Simulation summary

[rev-vdW-DF2] the reaction RhO(hfac)* → RhO* + hfac* on Rh(100), hfac: hexafluoroacetylacetonate (remark: this method puts whole depositions too far uphill): ΔE_rxn (species adsorbed separately) = 0.24 eV
[r2SCAN+rVV10//rev-vdW-DF2] the reaction SiH4* → SiH3* + H* on Ir(211) precovered with 1.6 acac per nm², 1.82 nm² cell, acac: acetylacetonate (remark: not checked against measurements; the layer rearranges into a lower form than its reference; it may split as it lands; a bond is so stretched that an adsorbate may be little more than its pieces; the layer rearranges into a higher form than its reference, and a lower one may exist; an adsorbed state may be short-lived; the layer has a lower arrangement that the search missed; the search may have missed a lower arrangement of the layer): ΔE_rxn (species adsorbed separately) = -3.04 eV
[rev-vdW-DF2] the reaction Ru(C2H5)F4* → RuF4* + C2H5* on Al/Ru-terminated RuAl(110) (remark: this method puts whole depositions too far uphill): ΔE_rxn (species adsorbed separately) = -0.41 eV
[RPBE//rev-vdW-DF2] Si2H6* + F* → SiH3SiH2* + HF* over Mo(110) at an F precoverage of 7.1 per nm², in-plane cell area 1.12 nm² (remark: not checked against measurements; the layer rearranges into a higher form than its reference, and a lower one may exist; an adsorbate has partly split; an adsorbed state may be short-lived; it may split as it lands): ΔE_rxn (species adsorbed separately) = 0.94 eV
[RPBE//rev-vdW-DF2] surface reaction HCOOH_ads → COOH_ads + H_ads on Ru(0001) with 11.8 × 10¹⁴ cm⁻² of preadsorbed F, in-plane cell area 1.02 nm² (remark: not checked against measurements): ΔE_rxn (species adsorbed separately) = 1.31 eV